crystal	space group	method	result
Ca₂Sr₂Zn	I4/mmm	r2SCAN meta-GGA	intraband plasma frequency 3.51 eV; root-mean-square Fermi velocity 4.17 ×10⁵ m/s; interconnect figure of merit ρλ 18.3 ×10⁻¹⁶ Ω m²; lowest Drude plasma frequency 3.37 eV; largest intraband plasma frequency 3.77 eV; ρ0λ along the best axis 16.7 ×10⁻¹⁶ Ω m²
K2CdZrSe4	P2/m	r²SCAN+rVV10	V/N 26.7 Å3/atom
Ga₂Ti₉Zn	P4/mmm	r2SCAN meta-GGA	11 component of the elastic stiffness tensor in Voigt notation 165 GPa; 12 component of the elastic stiffness tensor in Voigt notation 79.4 GPa; 13 component of the elastic stiffness tensor in Voigt notation 87.2 GPa; 33 component of the elastic stiffness tensor in Voigt notation 171 GPa; 44 component of the elastic stiffness tensor in Voigt notation 85.5 GPa; 66 component of the elastic stiffness tensor in Voigt notation 85.1 GPa
GaPd₉Zr₂	P4/mmm	r2SCAN meta-GGA	imaginary part of the dielectric constant due to interband transitions at 3 eV 18; imaginary part of the dielectric constant due to interband transitions at 5 eV 8.3